First-principles data

Compound, Space group, System, Functional, Remark, Surface energy [J m-2]
La₂Cu₅Ga₃, Ibam, (101) surface, r2SCAN, -, 1.1
Zn₈In₇Al₈SbO₃₂, C2/m, (001) surface, r2SCAN, -, 1.2
AlTaO₄, P2/c, (111̄) surface, r2SCAN, -, 1.2
Sc5O7, C2/m, (31-1) surface, r2SCAN+rVV10, -, 1.5
KErTe2, R-3m, (0001) surface, r2SCAN+rVV10, -, 0.5
RhGa3, P42/mnm, (111) surface, r2SCAN, -, 0.9
V₆SiC₃, P2₁/m, (101̄) surface, r2SCAN, -, 2.3
Ba2MgB6O12, R-3, (01-15) surface, r2SCAN, -, 0.5
ZrTi3, P63/mmc, (30-31) surface, PBEsol, -, 2.0
La₃Bi₂S, P3̄m1, (101̄3) surface, r2SCAN, -, 0.6
Be2SnGeP4, I-4, (100) surface, r2SCAN+rVV10, -, 1.3
In6S7, P21/m, (101) surface, r2SCAN+rVV10, -, 0.5
CaPb16Zn3Ti4Nb8O48, Cm, (011) surface, r2SCAN, perhaps lowered by a distortion, 0.9
Ag2ZnGeSe4, I-4, (101) surface, r2SCAN+rVV10, -, 0.5
Fe7Ni5, Cmmm, (201) surface, r2SCAN, -, 2.2
BiSc₄Te₃, P6̄m2, (202̄1) surface, r2SCAN+rVV10, -, 0.9